First-principles data

The neutral C vacancy (site 2 of 5) in V2Ti2MoC5 (space group R3m) (40-atom cell) was studied in r2SCAN+SOC (remark: doubtful: the cells may differ in a second way, such as a distortion that only some of them made, so their differences needn't come from the stated change), where its density of states N(E) averaged over approximately E_F ± 0.4 eV equals 0.390 states/eV per atom. Within HSE06, Sc4Pd4SnPb (space group P4/m) is found to have a density of states N(E) averaged over approximately E_F ± 0.4 eV of 0.386 states/eV per atom and a mixing energy relative to Sc2Pd2Sn and Sc2Pd2Pb in the P4/mbm structure of -0.795 meV/atom. Within PBEsol, the neutral vanadium vacancy in ordered VW2.5Mo2.5 (space group C2/m) (36-atom cell) is found to have a density of states N(E) averaged over approximately E_F ± 0.4 eV of 0.556 states/eV per atom. La2Cu2O5 (space group P4_2/m) was studied in r2SCAN+SOC, where its density of states N(E) averaged over approximately E_F ± 0.4 eV equals 0.364 states/eV per atom. Pd8Al15Co (space group F-43m) was studied in HSE06, where its density of states N(E) averaged over approximately E_F ± 0.4 eV equals 0.337 states/eV per atom, its spin polarization ratio near the Fermi energy equals -0.34 % and its maximum atom-resolved spin moment equals 2.113 Bohr magnetons. Within LDA, Ba2PtInO6 (space group Fm-3m) is found to have a density of states N(E) averaged over approximately E_F ± 0.4 eV of 0.560 states/eV per atom. A neutral Sc vacancy (site 1 of 2) in Sc4GaC2Bi (space group P-6m2) (32-atom cell) was studied in HSE12s, where its density of states N(E) averaged over approximately E_F ± 0.4 eV equals 0.338 states/eV per atom. Co incorporated on the Ir sublattice in CaIrP (space group P2_13) (1 in 8) was studied in LDA, where its density of states N(E) averaged over approximately E_F ± 0.4 eV equals 0.263 states/eV per atom.